Simulation summary

crystal, space group, system, functional, calculated band gap [eV], observed
tetragonal Fe₄Co₃Ni, P4/mmm, -, AM05, 0.0, -
rhombohedral CoAl, R3̄m, FM, DFT-PBE, 0.0, "CoAl (Pm-3m): band gap = 0 eV (metallic, no gap)"
RbPbBr3, Pm-3m, at 2 GPa, DFT (LDA), 0.8, -
trigonal Cd₅HgS₃Te₃, P3m1, "(112̄0) in-plane biaxial strain of +2%, no out-of-plane cell relaxation", DFT-PBE, 0.0, -